{"formula": "Ga5In3N8", "sg": "P3m1", "xc": "r2SCAN", "E_f [eV atom⁻¹]": -0.4}